DFT results

Q: What does DD-RSH-CAM give for substitutional N on the O site (N_O) in rutile SnO2 (remark: this charge state isn't settled)?
A: The minimum N–Sn interatomic distance in charge state +1 is 2.12 angstrom, the displacement of N from the lattice site in charge state +1 is 0.14 angstrom, the minimum N–Sn interatomic distance in charge state 0 is 2.12 angstrom, the displacement of N from the lattice site in charge state 0 is 0.02 angstrom, the minimum N–Sn interatomic distance in charge state -1 is 2.01 angstrom and the displacement of N from the lattice site in charge state -1 is 0.01 angstrom.